DFT results

At the r2SCAN meta-GGA level, wurtzite Zn0.67Mg0.33O with Se on 4.17% of the anion sites (stress-free, one quasi-random Zn32Mg16O46Se2 cell) (remark: not checked against measurements) shows a lattice constant a of 3.278 Å and a lattice constant c of 5.220 Å.